trigonal CsRbCd₂P₂ in P-3m1, neutral Cs-on-Rb antisite defect, 24 atoms/cell / r2SCAN / mean radial displacement of the defect's first coordination shell (positive outward) 0.034 Å / largest atomic shift in the host crystal 0.051 Å
monoclinic Al₅As₄Sb in Cm, neutral vacancy on the Sb sublattice, 50 atoms/cell / r2SCAN / mean radial displacement of the defect's first coordination shell (positive outward) -0.277 Å / largest atomic shift in the host crystal 0.635 Å
monoclinic Sc₂Co₂Si in C2/m, neutral vacancy on the Sc sublattice, 35 atoms/cell / r2SCAN / mean radial displacement of the defect's first coordination shell (positive outward) -0.017 Å / largest atomic shift in the host crystal 0.184 Å
tetragonal YPdBC in P4/nmm, neutral B-on-C antisite defect, 32 atoms/cell / r2SCAN / mean radial displacement of the defect's first coordination shell (positive outward) 0.086 Å / largest atomic shift in the host crystal 0.091 Å
hexagonal Cu₇Zn₂ in P-62m, neutral vacancy on the Cu sublattice (12-fold site), 27 atoms/cell / r2SCAN / mean radial displacement of the defect's first coordination shell (positive outward) -0.035 Å / largest atomic shift in the host crystal 0.265 Å
rhombohedral Ca₂PtSi in R3m, neutral vacancy on the Ca sublattice (site 1 of 2), 28 atoms/cell / r2SCAN / mean radial displacement of the defect's first coordination shell (positive outward) -0.017 Å / largest atomic shift in the host crystal 0.088 Å
triclinic InNH₅OF₄ in P-1, neutral vacancy on the H sublattice (site 3 of 5), 24 atoms/cell / r2SCAN / mean radial displacement of the defect's first coordination shell (positive outward) 0.204 Å / largest atomic shift in the host crystal 0.206 Å
monoclinic Ca₂SnGeTe₄ in P2/m, neutral Te-on-Ge antisite defect, 32 atoms/cell / r2SCAN / mean radial displacement of the defect's first coordination shell (positive outward) 0.142 Å / largest atomic shift in the host crystal 0.534 Å
rhombohedral Ga₂Al₃N₄P in R3m, neutral vacancy on the N sublattice (site 2 of 4), 30 atoms/cell / r2SCAN / mean radial displacement of the defect's first coordination shell (positive outward) -0.158 Å / largest atomic shift in the host crystal 0.517 Å
tetragonal AgCu₃ in P4/mmm, neutral vacancy on the Cu sublattice (next to 4 Ag and 8 Cu), 32 atoms/cell / r2SCAN / mean radial displacement of the defect's first coordination shell (positive outward) -0.025 Å / largest atomic shift in the host crystal 0.073 Å
trigonal NbMoCo₈Al₂ in P3m1, neutral Mo-on-Al antisite defect (next to 3 Al, 12 Co and 1 Mo), 36 atoms/cell / r2SCAN / mean radial displacement of the defect's first coordination shell (positive outward) 0.003 Å / largest atomic shift in the host crystal 0.054 Å
W3MoS2Te6 in Pmm2, neutral S-on-W antisite (site 2 of 3), 48-atom cell / r2SCAN+rVV10 / mean radial displacement of the defect's first coordination shell (positive outward) 0.138 Å / largest atomic shift in the host crystal 0.204 Å
cubic Cr₃As in Pm-3n, neutral Cr-on-As antisite defect, 32 atoms/cell / PBEsol / mean radial displacement of the defect's first coordination shell (positive outward) -0.019 Å / largest atomic shift in the host crystal 0.021 Å
LiLa2ReO6 in P21/c, neutral Li-on-La antisite, 40-atom cell / r2SCAN / mean radial displacement of the defect's first coordination shell (positive outward) 0.057 Å / largest atomic shift in the host crystal 0.224 Å
Mg2ZrRh in C2/m, neutral Rh-on-Mg antisite (12-fold site), 32-atom cell / r2SCAN / mean radial displacement of the defect's first coordination shell (positive outward) -0.107 Å / largest atomic shift in the host crystal 0.210 Å
triclinic TaNb₅As₂P₄ in P1, neutral vacancy on the Ta sublattice, 48 atoms/cell / r2SCAN / mean radial displacement of the defect's first coordination shell (positive outward) -0.012 Å / largest atomic shift in the host crystal 0.071 Å